Simulation summary

crystal  symmetry  system  theory  result
hafnium indium carbide MAX phase  -  neutral V(In), 32-atom cell  DFT-PBEsol  electronic DOS in a window of about ±0.4 eV centered on the Fermi energy 0.379 states/eV per atom
Ta3Ir2PdGaAl2  Amm2  -  DFT-r2SCAN  electronic DOS in a window of about ±0.4 eV centered on the Fermi energy 0.460 states/eV per atom
tetragonal NiMo2Ti3  P4/mmm, no. 123  -  DFT-r2SCAN  electronic DOS in a window of about ±0.4 eV centered on the Fermi energy 1.053 states/eV per atom
monoclinic Cu12Ca  C2/m, no. 12  neutral V(Cu) (site 3 of 3), 26-atom cell  DFT-HSE06  electronic DOS in a window of about ±0.4 eV centered on the Fermi energy 0.241 states/eV per atom
triclinic SnInPt2Ba  P-1, no. 2  neutral C(i), 30-atom cell  DFT-HSE06  electronic DOS in a window of about ±0.4 eV centered on the Fermi energy 0.449 states/eV per atom
1T-silicon ditelluride  P-3m1, no. 164  Au(Si), 5.56% Au  r²SCAN+rVV10  electronic DOS in a window of about ±0.4 eV centered on the Fermi energy 0.349 states/eV per atom
orthorhombic SnPdPtRh  Pmmm, no. 47  neutral Pd(Pt), 32-atom cell  DFT-PBEsol  electronic DOS in a window of about ±0.4 eV centered on the Fermi energy 0.779 states/eV per atom
BaMg2Ag4  I4/mmm  Sn substituting for Mg, 1 in 8  DFT-PBEsol  electronic DOS in a window of about ±0.4 eV centered on the Fermi energy 0.382 states/eV per atom
LaSc3Al8  Cm  Hf substituting for Sc (next to 12 Al, 3 La and 1 Sc), 1 in 9  DFT-PBEsol  electronic DOS in a window of about ±0.4 eV centered on the Fermi energy 0.573 states/eV per atom
rhombohedral Al8HfSc3  R3m, no. 160  Y(Sc) (next to 12 Al, 1 Hf and 3 Sc), 1 in 12  WC  electronic DOS in a window of about ±0.4 eV centered on the Fermi energy 0.498 states/eV per atom
orthorhombic Si2CGe  Pmm2, no. 25  -  r²SCAN+rVV10  electronic DOS in a window of about ±0.4 eV centered on the Fermi energy 0.091 states/eV per atom
orthorhombic RhTiAs  Pnma, no. 62  Sc(Ti), 1 in 8  DFT-r2SCAN  electronic DOS in a window of about ±0.4 eV centered on the Fermi energy 0.463 states/eV per atom
tetragonal Ni5FeP  P4/mmm, no. 123  Mn(Fe), 1 in 4  r²SCAN+rVV10  electronic DOS in a window of about ±0.4 eV centered on the Fermi energy 0.488 states/eV per atom; spin polarization around the Fermi energy -17.70 %; net magnetic moment of the simulation cell (spin only) 19.88 μB; maximum atom-resolved spin moment 3.872 μB
rhombohedral Ti2WSi2C5  R3m, no. 160  N(C) (site 5 of 5), 20% N  DFT-HSE06  electronic DOS in a window of about ±0.4 eV centered on the Fermi energy 0.197 states/eV per atom
rhombohedral Mn3CrMg2S8  R-3m, no. 166  As(S) (next to 1 Mg and 3 Mn), 1 in 16  r²SCAN+rVV10  electronic DOS in a window of about ±0.4 eV centered on the Fermi energy 0.286 states/eV per atom; spin polarization around the Fermi energy 99.81 %; net magnetic moment of the simulation cell (spin only) 29 μB; maximum atom-resolved spin moment 3.988 μB
L13 CuPt3  -  -  r²SCAN+D3(BJ)-ATM  electronic DOS in a window of about ±0.4 eV centered on the Fermi energy 0.879 states/eV per atom
Ca2RuNiGe2  P-4m2  Ir substituting for Ru, 1 in 4  vdW-DF2  electronic DOS in a window of about ±0.4 eV centered on the Fermi energy 0.662 states/eV per atom
D022 titanium trialuminide  I4/mmm, no. 139  -  vdW-DF2  electronic DOS in a window of about ±0.4 eV centered on the Fermi energy 0.469 states/eV per atom
tetragonal Ni5CoS8  I-4m2, no. 119  -  HSEsol  electronic DOS in a window of about ±0.4 eV centered on the Fermi energy 0.317 states/eV per atom
1T-NbS2  P-3m1  Si substituting for S, 5.56% Si  optB88-vdW  electronic DOS in a window of about ±0.4 eV centered on the Fermi energy 0.523 states/eV per atom
double perovskite IrLuBa2O6  -  Pt(Ir), 1 in 4  DFT-r2SCAN  electronic DOS in a window of about ±0.4 eV centered on the Fermi energy 0.235 states/eV per atom; spin polarization around the Fermi energy -89.47 %; net magnetic moment of the simulation cell (spin only) 7 μB; maximum atom-resolved spin moment 1.067 μB
trigonal NbTa3C2N2  P3m1, no. 156  neutral V(Nb), 32-atom cell  rSCAN  electronic DOS in a window of about ±0.4 eV centered on the Fermi energy 0.460 states/eV per atom
cubic RuW3  Pm-3n, no. 223  -  HSE03  electronic DOS in a window of about ±0.4 eV centered on the Fermi energy 0.810 states/eV per atom
Ba2Pt8As  Cm  -  mBEEF  electronic DOS in a window of about ±0.4 eV centered on the Fermi energy 0.494 states/eV per atom